Calculated properties

According to r2SCAN, zinc bromide (P3121) has a net magnetic moment μ of 0.0 μB/atom.

At the PBE level, As2Mo3PZr3 (P-62m) shows a net magnetic moment μ of 0.0 μB/atom.

According to r²SCAN+rVV10, C2H2I2 (P21/c) has a net magnetic moment μ of 0.0 μB/atom.

At the r2SCAN level, BiTe3Y (R3m) shows a net magnetic moment μ of 0.0 μB/atom.

According to vdW-DF3-opt2, gold(III) phosphate (Ibam) has a net magnetic moment μ of 0.0 μB/atom.

According to r²SCAN+rVV10, KNbCl6 (F-43m) has a net magnetic moment μ of 0.0 μB/atom.

According to PBE, Te5Y (P4/nmm) has a net magnetic moment μ of 0.0 μB/atom.

At the r2SCAN level, Mg2Rh4SnTl (P4/mmm) shows a net magnetic moment μ of 0.0 μB/atom.

According to r2SCAN, BeV (P4/mmm) has a net magnetic moment μ of 0.0 μB/atom.

At the r2SCAN level, BaBe2N2 (I4/mcm) shows a net magnetic moment μ of 0.0 μB/atom.

At the r2SCAN level, C16HgRb4 (P-3m1) shows a net magnetic moment μ of 0.0 μB/atom.

According to r2SCAN, Cu3S8Ta2Tl3 (C2) has a net magnetic moment μ of 0.0 μB/atom.